DFT results

the gas-phase dissociative ionization e⁻ + Si(NMe2)2(OiPr) → Si(NMe2)(OiPr) + NMe2⁺ (rearranged) + 2 e⁻ was studied in PBE0-D3(BJ)//ωB97X-D3(BJ) (remark: not checked against measurements), where its thermochemical threshold energy at 0 K equals 7.80 eV. C on O's site near the interface of amorphous Al2O3 on amorphous InGaZn4O7 (6.6 Å into the amorphous InGaZn4O7 from interface 1) was studied in HSE (remark: one site in one model; one charge is only metastable; includes a wider rearrangement of the stack; this method missed its lab check), where its transition level above valence band of amorphous InGaZn4O7 (+2/+1) equals 3.76 eV. Within LAK on r²SCAN geometries, an O atom (bonded to 3 In; 3.25 Å from the defect) at an O vacancy (charge +2; the missing O was bonded to 1 In and 3 Zn; nearest metals Zn at 1.8 Å, Zn at 2.0 Å, In at 2.7 Å, Zn at 2.7 Å and In at 3.3 Å) in amorphous indium zinc oxide with an atomic In:Zn ratio of 2:1 (remark: such values missed their lab check; a learned potential made the glass) is found to have a quadrupole coupling C_Q of ¹⁷O of -3.39 MHz. Within PBEsol ΔSCF on r²SCAN+rVV10 geometries, a C atom (bonded to O and Ni) of intact adsorbed Ni(CO)4 on pristine Cu(111) (coverage 1.14 per nm²) (remark: not checked against measurements) is found to have a core-level C 1s binding-energy shift (relative to C bonded to O and Ni in gaseous Ni(CO)4, after adding the adsorbate-free surface's work function) of -2.45 eV. Within GGA-PBEsol, molybdenum atoms randomly occupying rhodium lattice sites in Rh in Fm-3m (2.9 per 100 lattice sites) is found to have a density of states at the Fermi level of 1.2 states/(eV atom). the reaction AlH(N(CH3)3)* → Al(N(CH3)3)* + H* on Al/Cu-terminated θ-CuAl2(101) was studied in rev-vdW-DF2, where its Al-H distance in the transition state (breaking bond) equals 2.13 Å, its magnitude of the transition state's imaginary frequency (rigid slab) equals 32 cm-1, its net Bader charge on the adsorbate in the transition state equals 0.19 e and its zero-point correction to the forward barrier equals -0.06 eV. Within GGA-PBEsol, migration of the Ag interstitial in zinc-blende BN (path: the lowest for long-range travel, charge +1) (remark: not checked against measurements) is found to have a lowest principal value of the saddle's elastic dipole less the ground state's orientation average (positive if it expands the crystal) of -22.4 eV, a middle principal value of the saddle's elastic dipole less the ground state's orientation average (positive if it expands the crystal) of 7.3 eV and a highest principal value of the saddle's elastic dipole less the ground state's orientation average (positive if it expands the crystal) of 36.3 eV. decomposition of Si3H8* to SiH3SiH2* + SiH3* on t-WSi2(112) with Si termination and a precoverage of 8.0 Cl/nm² (1.24 nm² cell) was studied in harmonic transition-state theory on RPBE//rev-vdW-DF2 (remark: the layer has a lower arrangement that the search missed; the surface itself rearranges; counts from the reactant's rearranged layer; the top may be too high, as its layer is in a higher form than the reactant's; may include a further rebuilding of the surface), where its log10 of the reaction probability per collision from the gas (300 °C, if the layer doesn't block it) equals -39.9. Within r²SCAN, a Zn atom (bonded to 4 O; 3.42 Å from the defect) at an O vacancy (charge 0; the missing O was bonded to 1 In and 3 Zn; nearest metals Zn at 1.8 Å, Zn at 1.9 Å, In at 2.2 Å, Zn at 2.8 Å and Zn at 3.4 Å) in amorphous indium zinc oxide with an atomic In:Zn ratio of 1:3 (remark: not checked against measurements; a learned potential made the glass; with the core hole its sign may differ) is found to have an initial-state Zn 1s binding-energy shift (relative to its element's mean in the defect-free film) of -0.05 eV and an initial-state Zn 1s binding-energy shift (relative to the same atom without the defect) of 0.03 eV. The reaction Si-N + H2S → Si-SH + H-N of one molecule with one Si-N bond in non-crystalline SiOCN with 11 atom % H (represented by Si40O40N18C10H14) (at one 1.74 Å bond picked as typical, with the attacked Si bonded to 3 O and 1 N, and the leaving N to 1 H and 2 Si at angles of 107° and 139° to the bond) was studied in r²SCAN on r²SCAN+rVV10 geometries (remark: not checked against measurements; the glass is a bond-switching model), where its energy of the molecule beside the bond before it reacts (relative to the free gas and the empty glass) equals -0.10 eV. A Si atom (bonded to 2 O at 1.61 to 1.64 Å, 1 N at 1.70 Å and 1 Si at 2.42 Å; 1.3 Å from the defect's centre; 0.1 Å into the amorphous Si3N4 from the interface) at an O vacancy (charge -1; spin moment 1 μB; 0.3 Å into the amorphous Si3N4 from the interface) in a stack of Si3N4 with an overlayer of SiO2 was studied in PBEsol ΔSCF on HSE06 geometries (remark: atoms' shifts narrowly missed their lab check; one small model of the interface; the mean of any spin-split line; the carrier is trapped on other atoms nearby; the frozen core made Si's shifts 12% too large in test molecules), where its core-level Si 2p binding-energy shift (relative to the same atom without the defect) equals -1.39 eV. Within r²SCAN with HSE06 band edges, the Ta_{Ba} defect in rhombohedral BaTiO3 (remark: a further charge may be stable) is found to have a highest stable charge of 3 e and a lowest stable charge of 1 e. Within HSE, a Si dangling bond (backed by three C) with Sb in place of the Si near the interface of nitrided SiO2 on the polar faces of 4H-SiC (0.7 Å into the 4H-SiC from interface 1, the Si face, (0001), of 4H-SiC against nitrided SiO2) (remark: one site in one model) is found to have a net spin moment (charge state +2) of 0.00 μB, a length of the Sb atom's shortest bond, to C (charge state +2) of 2.052 Å and an intrinsic atomic orbital (IAO) charge of the Sb atom (charge state +2) of 1.38 e. The Cu_{Ge} defect in rutile GeO2 (net spin 4 μB at charge +1 and 3 μB at charge 0) was studied in DD-r²SCAN (remark: such values missed their lab check), where its effective phonon energy (charge +1, along the +1/0 configuration coordinate) equals 37 meV, its relaxation energy (charge 0, from the geometry of charge +1) equals 1.25 eV, its Huang Rhys factor (charge 0, from the geometry of charge +1) equals 26, its effective phonon energy (charge 0, along the +1/0 configuration coordinate) equals 41 meV and its emission width at 0 K (electron capture at charge +1) equals 0.58 eV. Within HSE06 on r²SCAN geometries, an O atom (bonded to 2 Ga and 1 Zn; 3.37 Å from the defect) at an O vacancy (charge 0; the missing O was bonded to 2 Ga and 1 Zn; nearest metals Ga at 1.0 Å, Ga at 2.0 Å, Zn at 2.4 Å, Zn at 3.1 Å and Zn at 3.6 Å) in non-crystalline In–Ga–Zn oxide with [In]:[Ga]:[Zn] = 1:3:6 (remark: such values missed their lab check; a learned potential made the glass) is found to have a quadrupole coupling C_Q of ¹⁷O of 3.88 MHz. Within HSE, In on Hf's site near the interface of amorphous HfO2 on amorphous InGa3Zn2O8 (5.7 Å into the amorphous HfO2 from interface 1, at a site bonded to 7 O) (remark: one site in one model) is found to have a net spin moment (charge state 0) of 1 μB, a length of the In atom's shortest bond, to O (charge state 0) of 2.144 Å, an intrinsic atomic orbital (IAO) charge of the In atom (charge state 0) of 1.20 e and a largest Hirshfeld spin of one atom, on O (charge state 0) of 0.59 μB.